In$_{4}$SnBi$_{4}$ (I4/m) by r²SCAN+rVV10 -> ρ 9.09 g cm⁻³, ΔE vs. competing phases 131 meV per atom, E$_{coh}$ 2.60 eV atom⁻¹, total density of states (TDOS) at E$_{F}$ 0.56 per eV per atom
TaMo$_{2}$O$_{6}$ (P4$_{2}$/mnm) by DFT (r2SCAN) -> site magnetic moment (max.) 1.00 μ_B, magnetization 0.00 T, E(lowest non-FM order) − E(FM) -71 meV per magnetic atom